Computed values

Crystal  Space group  Theory  Formation enthalpy [eV/atom]
C4 Nb4 Ta1  I4/m  r2SCAN meta-GGA  -0.66
LuAlO$_{3}$ (LuAP)  Pnma  r2SCAN meta-GGA  -3.61
B2 Lu1 Rh3  P6/mmm  r2SCAN meta-GGA  -0.76
Li24 Nb7 Ni1 O28  P1  r2SCAN meta-GGA  -2.40
CaTa$_{2}$O$_{6}$ (calcium metatantalate)  Pmma  HSE06 hybrid DFT  -3.06
ZrGeTe3  Pnma  r2SCAN meta-GGA  -0.64
Ba1 C2 N2 Se2  C2/c  HSE06 hybrid DFT  -0.37
As2 Ba1 S4  P2$_{1}$/c  r2SCAN+rVV10  -0.90